Calculated properties

- AlInPSb (space group Pmm2, orthorhombic), cell parameters taken from InGaPSb: PBE lowest ω_opt(Γ) (< 0 if imaginary) 65.12 cm⁻¹
- Ag3Co (space group Pmmm, orthorhombic): PBE lowest ω_opt(Γ) (< 0 if imaginary) 76.97 cm⁻¹
- Al4GaInN6 (space group Cm, monoclinic): SevenNet-l3i5 (machine-learned potential) lowest ω_opt(Γ) (< 0 if imaginary) 110.9 cm⁻¹
- Al2Zn (space group P-3m1, trigonal): PET-OMAD-S (machine-learned potential) lowest ω_opt(Γ) (< 0 if imaginary) 105.5 cm⁻¹